Compound & Symmetry & Theory & Volume-specific absorption cross-section σ$_{abs}$/V of a small sphere in H₂O (400–700 nm) [μm²/μm³] & Volume-specific absorption cross-section σ$_{abs}$/V of a small sphere in H₂O (700–1350 nm) [μm²/μm³] \\
\hline
Ag3 Br2 Cl6 Th1 & C2/m & r2SCAN+rVV10 & 2.4 & 5.2 \\
Ag1 Au3 & P6$_3$/mmc & r2SCAN & 32 & 1.0 \\